First-principles data

hexagonal Hf2S (10-12)/monoclinic MgWO4 (11-1) stack by r2SCAN+rVV10 with HSE06 band edges (remark: this method failed a lab check: a barrier's change between two metals on one substrate) => electron Schottky barrier 0.24 eV, hole Schottky barrier 4.57 eV
Pm-3m TmTl(111) on R3m InSe(0001) by r2SCAN+rVV10 with HSE06 band edges (remark: this method failed a lab check: a barrier's change between two metals on one substrate; 4f levels left out) => electron Schottky barrier 0.59 eV, hole Schottky barrier 0.53 eV
AlN (11−20)–Ta (110) interface by r2SCAN+rVV10 => interfacial distance 2.01 Å
1L GeSe/TiC (100) by r2SCAN+rVV10 (remark: the sheet didn't stay whole) => unrelaxed work of separation W_sep 0.847 J m⁻², interlayer distance 2.851 Å, work function Φ of the contact 4.639 eV, shift of the vacuum level caused by the 2D overlayer 0.362 eV